Calculations on Au3La3Sb4 (I-43d) with r²SCAN+rVV10 and r²SCAN yield a strongest infrared line of 129 cm-1, a strongest infrared line's intensity of 596 km/mol, a total infrared intensity of 1080 km/mol and a highest polar longitudinal frequency of 153 cm-1.
Calculations on BiTeCl (P63mc) with r²SCAN+rVV10 and r²SCAN yield a strongest infrared line of 91 cm-1, a strongest infrared line's intensity of 721 km/mol, a total infrared intensity of 861 km/mol and a highest polar longitudinal frequency of 191 cm-1.
Calculations on FeSbSe (P21/c) with r2SCAN meta-GGA yield a strongest infrared line of 268 cm-1, a strongest infrared line's intensity of 837 km/mol, a total infrared intensity of 2369 km/mol and a highest polar longitudinal frequency of 348 cm-1.
With r²SCAN+rVV10 and HSE06, we obtain for AuSb2F12 (P-1) a strongest infrared line of 461 cm-1, a strongest infrared line's intensity of 409 km/mol, a total infrared intensity of 2925 km/mol and a highest polar longitudinal frequency of 720 cm-1.
Calculations on Ag2BO2F (Cmcm) with r2SCAN meta-GGA yield a strongest infrared line of 1395 cm-1, a strongest infrared line's intensity of 2365 km/mol, a total infrared intensity of 3553 km/mol and a highest polar longitudinal frequency of 1536 cm-1.
Calculations on BiTe2 (C2/m) with r²SCAN+rVV10 and r²SCAN yield a strongest infrared line of 50 cm-1, a strongest infrared line's intensity of 353 km/mol, a total infrared intensity of 835 km/mol and a highest polar longitudinal frequency of 149 cm-1.
With r²SCAN+rVV10 and r²SCAN, we obtain for 6H-CdI2 (P3m1) a strongest infrared line of 85 cm-1, a strongest infrared line's intensity of 213 km/mol, a total infrared intensity of 251 km/mol and a highest polar longitudinal frequency of 150 cm-1.
Calculations on Pt3CoO6 (Cmmm) with r²SCAN+U and PBEsol+U yield a strongest infrared line of 635 cm-1, a strongest infrared line's intensity of 1586 km/mol, a total infrared intensity of 3736 km/mol and a highest polar longitudinal frequency of 734 cm-1.
With r²SCAN+U and HSE06, we obtain for La2MgMoO6 (P-1) a strongest infrared line of 361 cm-1, a strongest infrared line's intensity of 1805 km/mol, a total infrared intensity of 9594 km/mol and a highest polar longitudinal frequency of 707 cm-1.
Calculations on AlPS4 (P222) with r²SCAN+rVV10 and r²SCAN yield a strongest infrared line of 450 cm-1, a strongest infrared line's intensity of 743 km/mol, a total infrared intensity of 1971 km/mol and a highest polar longitudinal frequency of 604 cm-1.
Calculations on BaCo2V2O8 (R-3) with r²SCAN+U and HSE06 yield a strongest infrared line of 714 cm-1, a strongest infrared line's intensity of 5621 km/mol, a total infrared intensity of 9630 km/mol and a highest polar longitudinal frequency of 965 cm-1.
With r2SCAN meta-GGA, we obtain for Na4OI2 (I4/mmm) a strongest infrared line of 331 cm-1, a strongest infrared line's intensity of 535 km/mol, a total infrared intensity of 1411 km/mol and a highest polar longitudinal frequency of 424 cm-1.